Calculated properties

PBEsol predicts that cubic calcium tantalum niobium oxide CaTaNbO$_{6}$ [F$\bar{4}$3m, no. 216] (remark: doubtful) has a reciprocal of the direction-averaged inverse hole effective mass of 1.483 m_0.